HgZn2Te3 [Cc] / r2SCAN+rVV10 / ratio of bulk modulus to shear modulus: 2.39 / longitudinal elastic wave velocity (vl): 3.41 km s⁻¹ / shear wave velocity: 1.77 km s⁻¹ / average acoustic velocity: 1.98 km s⁻¹ / Debye temperature (ΘD): 190 K / minimum phonon thermal conductivity: 0.40 W/(m K)
trigonal CsKReF6 [P-31c] / r2SCAN / average QTAIM charge of Cs: 0.95 e / average QTAIM charge of K: 0.91 e / average QTAIM charge of Re: 2.52 e / average QTAIM charge of F: -0.73 e
cubic NbFe4Ag [F-43m] / r2SCAN / magnetization: 1.19 T / Fermi-level spin polarization: -61 %
MgV2Co3Sb3 [Cc] / r2SCAN / hole effective mass at 6° from the c axis: 1.6 m_e / hole effective mass mh* at 6° from the (100) normal: 8.6 m_e / b-axis hole mass mh,b: 10 m_e
Ba2MgPt2Sn3 [Cm] / r2SCAN / Sn 5p PDOS per atom integrated over occupied states: 3.2 / DOS-weighted average of E − EF over occupied Sn 5p states: -2.73 eV
monoclinic Sc6BiAs2S3 [C2/m] / r2SCAN / average QTAIM charge of Sc: 1.63 e / average QTAIM charge of Bi: -1.44 e / average QTAIM charge of As: -1.80 e / average QTAIM charge of S: -1.58 e
triclinic C14H17N3O2 [P-1] / r2SCAN+rVV10 / electron band mass: 18.00 m_e
hexagonal Y3Ni2AuIn3 [P-62m] / r2SCAN / NN Ni–In separation: 2.77 Å / NN Au–In separation: 2.83 Å / NN Y–Ni separation: 2.99 Å
monoclinic ZnMnN [Cm] / r2SCAN / magnetic moment: 0.00 μB/atom
orthorhombic Au2Zn2Ga [Pmmn] / r2SCAN / NN Au–Zn separation: 2.60 Å / NN Au–Ga separation: 2.61 Å
tetragonal BaCu2GaGe [P4/nmm] / r2SCAN / interband ε2 at 3 eV: 8.2 / interband ε2 at 5 eV: 6.2
SrCaPdO3 [C2/m] / r2SCAN / Pd 4d PDOS per atom integrated over occupied states: 8.5 / palladium 4d band centre (filled states only, valence band top at zero): -2.69 eV / O 2p PDOS per atom integrated over occupied states: 5.2 / oxygen 2p band centre (filled states only, valence band top at zero): -2.90 eV